Within PBEsol, Te-site Bi in copper nickel zinc telluride Cu2NiZnTe4 in I-42m, #121 (1 in 16) is found to have a density of states within about 0.4 eV of the Fermi level of 0.665 states/eV per atom.
Within WC, the (11-20) surface of CaYCu2Ge2 in P-3m1 (4.2 Å film) is found to have a density of states within about 0.2 eV of the Fermi level of 0.568 states/eV per atom.
Within WC, Zr4IrPt7Ag4 intermetallic in C2, #5 (far pair) is found to have a density of states within about 0.4 eV of the Fermi level of 0.379 states/eV per atom.
Within SevenNet-l3i5 (machine-learned potential), a (010) slab of yttrium antimonide Y2Sb in Pnma, #62 (8.6 Å film) is found to have a surface energy of 0.7 J/m².
lanthanum trihydride in P63/mmc, #194 was studied in HSE06, where its calculated band gap equals 1.1 eV. When LaH3 (Fm-3m) is measured, the optical gap is 1.87 eV.
Within HSEsol, a (100) slab of CaBe2Ge2-type SrPd2Sb2 (13.9 Å film) is found to have a work function of 4.2 eV.
Te-site Sb in PuNTe in P4/nmm, #129 (25% Sb) was studied in rVV10+SOC, where its density of states within about 0.4 eV of the Fermi level equals 1.492 states/eV per atom, its net spin moment of the cell equals 14.73 μB, its largest spin moment on one atom equals 3.936 μB and its largest orbital moment on one atom, in size equals 1.729 μB.
A neutral H interstitial defect in zirconium rhodium antimonide ZrRh8Sb2 in Immm, #71 (33-atom cell) was studied in HSE06, where its density of states within about 0.4 eV of the Fermi level equals 0.512 states/eV per atom.